| compound | space group | case | functional | remark | magnetic moment [μB per atom] | experiment |
|---|---|---|---|---|---|---|
| vanadium(II) oxide (VO) | F-43m | - | N12 | not the ground state | 0.90 | - |
| Br2CoCrS2 | - | atomically thin sheet, uniaxial strain of +1% parallel to the shortest primitive vector | HSE06 | - | 0.50 | - |
| orthorhombic CuGeO3 | Pmma | - | HSE06+D3(BJ) | - | 0.20 | - |
| U4Ir4TlIn intermetallic | P4/m | - | HSE06 | - | 0.84 | - |
| MoGeO4 | P-421m | - | r²SCAN | - | 0.33 | - |
| manganese mercury carbide Mn2HgC | R-3m | - | r²SCAN | - | 1.35 | - |
| AsPaSe | P4/nmm | - | WC | doubtful | 0.11 | - |
| Pt2Co3Ni2Al7 intermetallic | P2/m | shear strain of +1.5% between the [010] and [100] directions | GGA-PBEsol | - | 0.12 | - |
| Nb2Cr2CN2 | Imm2 | - | GGA-PBEsol | doubtful | 0.19 | - |
| rutile vanadium(IV) oxide | - | -1.2% uniaxial strain parallel to [110] | r²SCAN | - | 0.33 | - |
| titanium niobium vanadium oxide Ti2NbVO8 | Pmmm | - | BLYP | - | 0.14 | - |
| FeBi2F8 | C2/m | +0.5% biaxial strain in the (001) plane | r2SCAN+rVV10 | - | 0.36 | - |
| NbFeIrNi | Pmmm | spins parallel | MS0 | - | 0.38 | - |
| iron tantalum niobium oxide FeTaNbO6 | Cm | 120° magnetic spiral | GGA-PBEsol | - | 0.00 | - |
| iron indium germanide Fe6InGe | P4/mmm | - | GAM | - | 1.99 | - |
| AgCo7 intermetallic | P-6m2 | - | GGA-PBEsol | - | 1.43 | - |
| BaMnO8S2 | R-3 | - | MS-PBEl | - | 0.42 | - |
| Zr4Cr2IrRh | P4/mmm | - | GGA-PBEsol | - | 0.21 | - |
| lead calcium iron nitride PbCaFeN2 | C2/m | - | GGA-PBEsol | - | 0.35 | - |
| CrNi3Al2 intermetallic | Cmmm | ferromagnetic alignment | GGA-PBEsol | - | 0.54 | - |
| europium strontium titanium oxide EuSrTi2O6 | I-42m | at p = 2 GPa | HSE12s | - | 0.70 | - |
| GdAgOSe | P4/nmm | +1.5% biaxial strain in the (001) plane | HSE06 | - | 1.75 | - |
| VAu4 intermetallic | C2/m | under biaxial strain of +2% in the (100) plane | LDA | - | 0.00 | unstrained VAu4 (I4/m): saturation moment per atom 0.2 μB (0 K, approximate value, ordered alloy) |
| manganese beryllium selenide MnBeSe2 | P-4m2 | 120° magnetic spiral | PBEsol+U | - | 0.00 | - |